HSE06 predicts that Si-site Cu in α-quartz SiO2 [No. 154] (charge 0, spin 3/2, about C2 symmetry, nucleus: Cu with 4 O at 1.78 to 1.79 Å, part of the defect and with the most spin) (remark: transition-metal guests' couplings missed their lab check; the orbital term is left out, and may be large) has a dipolar ⁶³Cu hyperfine coupling A_dip (A∥ = A_iso + 2A_dip) of 5.46 MHz.

DD-PBE0 on HSE06 geometries predicts that Ga-site Cu in monoclinic Ga2O3 (charge +1, spin 3/2, on the Ga site with 6 O at a mean 2.00 Å, about Cs symmetry, nucleus: Cu with 6 O at 1.94 to 2.03 Å, part of the defect and with the most spin) (remark: transition-metal guests' couplings missed their lab check; the orbital term is left out, and may be large) has a dipolar ⁶³Cu hyperfine coupling A_dip (A∥ = A_iso + 2A_dip) of -9.92 MHz.

DD-PBE0 on HSE06 geometries predicts that Ti-site Cu in anatase TiO2 (charge +1, spin 2, about Cs symmetry, nucleus: Cu with 6 O at 1.94 to 2.04 Å, part of the defect and with the most spin) (remark: transition-metal guests' couplings missed their lab check; a lower, rearranged state exists; the orbital term is left out, and may be large) has a dipolar ⁶³Cu hyperfine coupling A_dip (A∥ = A_iso + 2A_dip) of 1.93 MHz.

PBEsol on HSE06 geometries gives substitutional Cu in cubic diamond (C) (charge -2, spin 1/2, about Cs symmetry, nucleus: Cu with 6 C at 1.78 to 2.49 Å, part of the defect and with the most spin) (remark: transition-metal guests' couplings missed their lab check; the orbital term is left out, and may be large) a dipolar ⁶³Cu hyperfine coupling A_dip (A∥ = A_iso + 2A_dip) of 166 MHz.